formula	space group	case	functional	remark	result	experimental value
ordered ZnS$_{0.5}$Se$_{0.5}$	P$\bar{4}$m2	-	r2SCAN	-	computed band gap 2.04 eV	-
WO$_3$	Pm$\bar{3}$m	neutral O vacancy, 32-atom cell	PBEsol	-	mean radial shift ⟨Δr⟩ of the defect's first neighbours (negative if inward) 0.101 Å; maximum host-atom displacement 0.101 Å	-
ordered CdI$_{1.5}$Cl$_{0.5}$	R$\bar{3}$m	-	MS2	-	electron band mass 0.46 m_e	-
Sb$_2$Se$_3$	-	I incorporated on the Se sublattice (site 1 of 3) in a sheet, 16.7% I	LDA	-	unit-cell edge length a 3.934 Å; unit cell dimension b 10.51 Å; thickness t measured between outermost atomic centres 5.658 Å; ⟨d⟩ from the doped site to its 5 NNs 3.304 Å; change in the in-plane area per atom 9.527 %	-
TaHfSe4	P2/m	sheet, 1 layer	PBE+D3(BJ)	-	energy of cleavage 0.53 J/m²	-
MgZnCdO3	Cm	-	PBE+D2	doubtful: it includes the strain energy of another functional's geometry	formation energy from the elements -1.72 eV per atom	-
TiMo$_3$C$_2$N$_2$	P$\bar{3}$m1	Se incorporated on the C sublattice, 1 in 8	PBEsol	-	density of states within about 0.4 eV of the Fermi energy 0.354 states/eV per atom	-
AgCu$_2$Al$_3$O$_6$	C2/m	(100)-oriented surface, 6.5 Å film	PBE+D3	-	computed min. direct gap 0.240 eV	-
ordered AlAs$_{0.5}$P$_{0.5}$	P$\bar{4}$m2	Ga incorporated on the Al sublattice, 1 in 16	PBE	-	unit-cell edge length a 3.972 Å; lattice parameter c 5.619 Å; ⟨d⟩ from the doped site to its 4 NNs 2.441 Å; change in average atomic volume 0.036 %	-
β-BiI	-	Se incorporated on the I sublattice (site 2 of 2), 1 in 12	HSE06	doubtful	total spin magnetic moment of the cell 1 Bohr magnetons	-
Pb$_3$SiC$_2$	P3m1	2D form, 2 layers	rev-vdW-DF2	-	density of states within about 0.2 eV of the Fermi energy 0.299 states/eV per atom	-
Mg$_3$Sb$_2$	P$\bar{3}$m1	neutral Sb vacancy, 30-atom cell	PBE	doubtful: the moment doesn't fit the electron count, so bands are partly filled on this k-mesh	computed maximum gap around the Fermi energy 0.372 eV; computed electronic gap between occupied and empty levels 0.000 eV	undoped Mg3Sb2 (α, P-3m1): band gap = 0.82 eV (298 K)
MnFe$_2$Co	P4mm	-	LAK	-	density of states within about 0.4 eV of the Fermi energy 0.520 states/eV per atom; spin polarisation in the vicinity of the Fermi level -51.91 %; maximum local spin moment 3.442 Bohr magnetons	-
ordered Zn$_2$Sn$_{0.5}$Si$_{0.5}$O$_4$	F$\bar{4}$3m	N incorporated on the O sublattice (1-fold site), 1 in 32	HSE06	doubtful	computed maximum gap around the Fermi energy 1.521 eV; computed electronic gap between occupied and empty levels 1.521 eV	-
PbSnF$_4$	C222$_1$	Al incorporated on the Sn sublattice, 1 in 4	LDA	doubtful: it includes the strain energy of another functional's geometry	ΔE$_{sub}$ -2.28 eV	-
ZnSiN2	P3m1	-	PBE	doubtful: it includes the strain energy of another functional's geometry	formation energy from the elements -0.44 eV per atom	-